First-principles data

C38-type manganese aluminum germanide, -1% strain applied along the [001] axis
functional: AM05
net magnetic moment: 0.70 μB per atom
experiment: unstrained MnAlGe (Cu2Sb type, P4/nmm): saturation moment per atom = 0.567 μB (spontaneous moment)

Ta4 Ti3 (P6/mmm)
functional: PBEsol
bulk modulus: 160 GPa